one H2 molecule on free-standing graphene with a divacancy, at the transition state for passing through | r²SCAN+rVV10 (remark: the molecule can also react with the sheet) | in-plane dilation Δr of the opening, as the mean displacement of the closest atoms away from the guest 0.03 Å | largest shift in position of a sheet atom 0.11 Å | host-sheet strain energy E$_{strain}$ 0.56 eV | total spin magnetic moment 0.00 Bohr magnetons